{"formula": "F-covered monoclinic ZrO2(-111), 18.0 F atoms/nm²", "case": "reaction Zr(hfac)4* → Zr vacancy + Zr(hfac)4(g) at a top Zr atom (originally bonded to already come out onto the surface, 6.4 Å from its site, and has 6 F), surface: rebuilt, cell area: 1.33 nm²", "xc": "ωB97M-V//r2SCAN+rVV10", "remark": "not checked against measurements; crowded by its periodic images; the surface has many rebuilt forms, and lower ones may exist; the surface is metastable, as it has a lower form", "desorption energy (E_des) of the etch product [eV]": 2.58}
{"formula": "4H-SiC", "sg": "P63mc", "case": "C on Si's site next to interstitial C, 4H polytype, charge -1, Cs symmetry, local vibrational mode: the 2nd highest of 2", "xc": "r2SCAN", "harmonic frequency [cm-1]": 1079, "harmonic vibrational frequency with carbon-13 substituted for both of the defect's carbon-12 atoms [cm-1]": 1056, "harmonic vibrational frequency with carbon-13 substituted for carbon-12 at a neighboring site 1.51 Å from the defect's carbon atom [cm-1]": 1066}
{"formula": "methylated amorphous SiO2 as a model for SiOCH, with 2.8 Si–CH3 nm⁻² and 1.4 OH nm⁻²", "case": "reaction [C5H9O2]* + Ru(EtCp)2 → EtCp* + [C5H9O2]Ru(EtCp) (Ru(EtCp)2 = bis(ethylcyclopentadienyl)ruthenium) at a full inhibitor layer of pivalic acid (bound by tBuCOOH + OH* → C5H9O2* + H2O; 0.7 per nm²), 1.45 nm² surface unit cell", "xc": "HSE06-D3(BJ)//r2SCAN+rVV10", "remark": "not checked against measurements; one patch of a glass that a learned potential made; the slab may have a lower form", "overall energy change of reaction from isolated reactants to isolated products [eV]": 2.89}
{"formula": "hafnon (hafnium silicate)", "case": "substitutional P impurity at the Si site (P_{Si}), charge -2, spin 1/2, about C1 symmetry, nucleus: P with 3 O at 1.66 to 1.80 Å and 1 Si at 2.44 Å, part of the defect and with the most spin", "xc": "HSE06", "remark": "this charge is never the stable one; the isotropic part lacks core polarization", "³¹P A-tensor principal component of least magnitude [MHz]": 1674, "intermediate-magnitude principal value of the ³¹P hyperfine tensor [MHz]": 1702, "strongest principal phosphorus-31 hyperfine coupling [MHz]": 2252}
{"formula": "the reactant complex of the gas-phase protolysis Rh(CH2CHCHCH2)Cp + HCOOH → Rh(CH2CHCHCH2)(HCOO) + CpH", "case": "singlet", "xc": "PW6B95-D3(BJ)//ωB97X-D3(BJ)", "remark": "not checked against measurements", "relative enthalpy ΔH at 298 K (isolated reactants taken as zero) [kJ mol⁻¹]": -33.1}
{"formula": "Ru atom dissolved interstitially in amorphous Nb2O5", "case": "mean of per-cell minimum-energy sites", "xc": "r2SCAN+rVV10 on r2SCAN geometries", "remark": "not checked against measurements; a learned potential made the glass; charge or spin leaves the guest in some cells; an electronic state is unsure", "charge-state transition level (2+/+) referenced to the VBM [eV]": 2.36}
{"formula": "monoclinic hafnium oxide", "sg": "P2_1/c, #14", "case": "substitutional Fe impurity at the Hf site (Fe_{Hf}), charge -1, spin 5/2, about C1 symmetry, nucleus: Fe with 6 O at 1.96 to 2.30 Å, part of the defect and with the most spin", "xc": "r2SCAN on HSE06 geometries", "net spin within the atom's Voronoi cell [electrons]": 4.196}
{"formula": "dissociation of adsorbed MoO2(acac) into adsorbed MoO2 and adsorbed acetylacetonate on the (321) surface of Mo", "case": "acac: acetylacetonate", "xc": "r2SCAN+rVV10//rev-vdW-DF2", "remark": "the same calculation in rev-vdW-DF2 missed its lab check; a lower path, on which other bonds change too, may exist; a much lower path may exist", "transition-state energy relative to the adsorbed reactant [eV]": 2.08}
{"formula": "elementary step CH3CH(CH3)O* + * → CH3C(CH3)O* + H* on Ru(0001)", "xc": "RPBE//rev-vdW-DF2", "transition-state energy relative to the adsorbed reactant [eV]": 0.96}
{"formula": "gas-phase reaction Al(acnac)3 → Al(acnac)2 + acnac", "case": "acnac: 4-methylamino-3-penten-2-onato", "xc": "ωB97M-V//PBE0-D3(BJ)", "remark": "not checked against measurements; the program warned about an electronic state", "DH_298 (bond dissociation enthalpy) [kJ mol⁻¹]": 438.1, "reaction free energy at 298 K and 1 bar [kJ mol⁻¹]": 365, "reaction free energy at 500 K and 1 bar [kJ mol⁻¹]": 315, "reaction free energy at 700 K and 1 bar [kJ mol⁻¹]": 266}
{"formula": "Mg and Zr co-doped wurtzite GaN (12.5% and 12.5% of cation sites, respectively)", "case": "fully relaxed, single Ga36Mg6Zr6N48 SQS, single domain", "xc": "r2SCAN+rVV10", "remark": "not checked against measurements", "elastic modulus C11 [GPa]": 301, "elastic modulus C12 [GPa]": 136, "elastic modulus C13 [GPa]": 112, "elastic modulus C33 [GPa]": 266, "elastic modulus C44 [GPa]": 81}
{"formula": "Cl2/(2×2)-O/Ir(111) with a quarter monolayer of fcc-site O", "case": "molecularly adsorbed at 0.98 per nm²", "xc": "r2SCAN+rVV10", "remark": "not checked against measurements; at best metastable, as a reacted form is lower in r2SCAN+rVV10", "adsorption energy E_ads (negative = exothermic) [eV]": -1.10}
{"formula": "the reaction MoBr4(g) + 4 SiH3N(CH3)2(g) → MoSi2(s) + 4 CH3NCH2(g) + 2 SiBr2(g) + 8 H2(g)", "xc": "ωB97M-V with measured sublimation enthalpies and rev-vdW-DF2's formation energy of the solid", "remark": "this method missed its lab check", "heat of reaction at 298 K (ΔH) [eV]": 3.48}
{"formula": "HfO2/SiO2 (both amorphous) between (001)-oriented TiN electrodes with O added at an areal density of 1.7 nm⁻²", "case": "added Al atom (bonded to 5 O at 1.83 to 2.06 Å; 2.4 Å into the amorphous HfO2 from the electrode's outer plane) at Al on Hf's site (2.4 Å into the amorphous HfO2 from the electrode's outer plane) in a stack", "xc": "r2SCAN", "remark": "one small model of the interface; includes a wider rearrangement of the stack", "Bader partial charge q of aluminum (ground state) [e]": 2.58, "electron gain on the core-hole atom in bands within about 1 eV of the Fermi level": 0.03}
{"formula": "MoO2N* dissociation to MoON* and O* on the Mo/N termination of β-Mo2N(001)", "xc": "RPBE//rev-vdW-DF2", "remark": "this method puts whole depositions too far uphill", "reaction energy E_rxn, non-interacting separate adsorbates [eV]": 0.91}
{"formula": "one W atom on free-standing graphene with a single C vacancy whose 3 rim atoms are replaced by N", "case": "at the transition state for passing through", "xc": "r2SCAN+rVV10", "sheet distortion energy (E_dist) [eV]": 3.79}
{"formula": "thermal TiSi2 ALD (first pulse: Ti(N(CH3)2)4, second pulse: Si2H6, substrate: Si-terminated TiSi2(111), Strukturbericht C54)", "case": "doses: 10 Pa for 2 s then 100 Pa for 10 s, with 5 s purges", "xc": "a mean-field microkinetic model on rev-vdW-DF2 (worse than guessing on published processes)", "remark": "this model missed its lab check; growth from the precursor alone may be false; the model has no sink for the precursor's carbon, so any that stays limits growth; saturation is unsure, as dense layers rebuild the surface; no growth of TiSi2, with solid SiC favoured; that may be false, as this functional puts deposition too far uphill; the precursor alone deposits more if its residues can form a compound", "net Si atom uptake per ALD cycle at 300 °C [atoms/nm²]": 0.00, "net Ti atom uptake per ALD cycle at 300 °C [atoms/nm²]": 0.00}
{"formula": "otherwise H-passivated Ge(110) surface", "case": "reaction GeH3C4H9(g) → GeH2C4H9* + H* (dissociative adsorption) at two bonded surface atoms (bare Ge and bare Ge), surface cell area 1.36 nm²", "xc": "r2SCAN+rVV10", "Ge-Ge bond length of the newly formed bond in the product [Å]": 2.45, "d(H-Ge) of the new bond, product [Å]": 1.54}
{"formula": "glassy InGaZnO4", "case": "Zn atom (with a share of the trapped electrons; neighbours O at 1.99, 2.00 and 2.18 Å; nearest metal Ga at 2.51 Å; 1.81 Å from the defect) at an O vacancy (charge 0; the missing O was bonded to 1 In, 1 Ga and 2 Zn; nearest metals Ga at 1.7 Å, Zn at 1.8 Å, Zn at 2.3 Å, In at 2.4 Å and Zn at 3.2 Å)", "xc": "HSE06 on r2SCAN geometries", "remark": "such values missed their lab check; a learned potential made the glass; the sign means little, as η is near 1", "⁶⁷Zn quadrupole coupling C_Q (eQV_zz/h) [MHz]": 18.5, "electric field gradient asymmetry parameter": 0.82}
{"formula": "hydrogenated amorphous silicon carbonitride (SiCN:H) with 39% H (modelled as Si36N22C28H54)", "case": "reaction Si-C + HCl → Si-Cl + H-C of one molecule with one Si-C bond, mean over 2 typical bonds", "xc": "r2SCAN+rVV10", "remark": "barely checked against measurements; the glass is a bond-switching model; probably about 0.2 eV too low, to judge by coupled cluster on molecules; many such bonds gave no path; the molecule may have easier ways to react", "ΔE‡ (relative to the separated gas molecule and glass) [eV]": 1.92, "ETS − E(lowest state of the molecule beside the bond) [eV]": 2.22}
{"formula": "Se adatom at the S surface of suspended single-layer Janus 2H-MoSSe", "xc": "r2SCAN+rVV10", "thermodynamically stable charge state with the Fermi level at mid-gap [e]": 0.00}
{"formula": "aqueous oxidation of the Si-Si bond of SiH-Si across the dimer of a nine-atom cage cut from Si(100) and capped with H (a cluster model of silicon) by peracetic acid", "case": "oxidation in a single elementary step, 1 molar etchant, 3 more waters included explicitly", "xc": "ωB97M-V/C-PCM//B3LYP-D4", "remark": "this method missed its lab check; the change with temperature is unreliable", "decadic logarithm of the Eyring–Polanyi rate per bond in s⁻¹ at 80 °C with etchant at 1 mol dm⁻³": -7.5}
{"formula": "single gas-phase pair of neutral Hg and Tl atoms", "case": "lowest-lying state found, measured from the free-atom dissociation limit", "xc": "scalar-relativistic LDA", "remark": "not checked against measurements", "pair interaction energy at an interatomic distance of 1 Å [eV]": 402.8, "pair interaction energy at an interatomic distance of 1.1 Å [eV]": 259.5}
{"formula": "MoCl5 + SiH3N(CH3)2 → Mo(N(CH3)2)Cl4 + SiH3Cl (ligand exchange, gas phase)", "xc": "PBE0-D3(BJ)//ωB97X-D3(BJ)", "remark": "not checked against measurements", "activation enthalpy at 298 K relative to the separated reactants on the doublet surface [kJ mol⁻¹]": 0.3}